DFT results

1. one ruthenium adatom on a 1×1 commensurate niobium overlayer two atomic layers thick on Mo(110): r²SCAN+rVV10 (remark: the added element's arrangement is assumed) distance to the nearest Nb atom (at the easiest hop's saddle) 2.35 Å, height above the clean surface's outermost atom (at the easiest hop's saddle) 1.77 Å, Bader charge (at the easiest hop's saddle) -0.84 e, magnitude of its Hirshfeld spin moment (at the easiest hop's saddle) 0.00 μB
2. Ta((CH3)3CN) adsorbed on Al-terminated Al3Ta(110): optB88-vdW//rev-vdW-DF2 (remark: the same calculation in rev-vdW-DF2 missed its lab check) formation energy (against Ta(s), CH4(g), NH3(g) and H2(g)) 2.83 eV